Computed values

WPtAu (P4/nmm), (110) surface, 9.8 Å film; HSE06; calculated energy band gap 0.0 eV
MgCd3S2Te2 (Cm), (010) surface, 10.9 Å film; SCAN+rVV10; calculated energy band gap 2.0 eV
TiPd2Zn3 (P4mm); HSE06; calculated energy band gap 0.0 eV
Ge4SSe2Te (#6); evGW0@r2SCAN; calculated energy band gap 1.2 eV
Na4OBr2 (#139); rSCAN; calculated energy band gap 2.6 eV
Pb2Lu (#139), (1 0 0) surface, film 5.8 angstroms in thickness; r2SCAN; calculated energy band gap 0.0 eV
SnIn (#187), (11-20) surface, film 14.6 angstroms in thickness; rVV10; calculated energy band gap 0.0 eV [expt.: bulk SnIn (phase not stated): band gap = 0 eV (a metal, no gap)]
AlPtCoTi (#119); PBEsol; calculated energy band gap 0.0 eV
BiSb3P4S4 (#1); HSE06+D3; calculated energy band gap 1.6 eV
Ni2Zr2Sc (#127), (1 0 0) surface, film 10.9 angstroms in thickness; HSE06; calculated energy band gap 0.0 eV
BiAuO2, (001) thin film, ~12 Å thick, indexed on the ordered crystal's axes, outermost Bi replaced by Sb; HSE06; calculated energy band gap 2.3 eV
Cu2Ag7 (#12); HISS; calculated energy band gap 0.0 eV
CaZn2AlSi, (100) film, about 12 Å thick ({100} on the underlying tetragonal axes), with Li for the outermost Ca; HSE06; calculated energy band gap 0.0 eV
GaTaSc (#129); HSE06; calculated energy band gap 0.0 eV
CuIn2Sb2 (P21/c); r2SCAN; calculated energy band gap 0.0 eV
La5P4S (#139); HSE06; calculated energy band gap 0.0 eV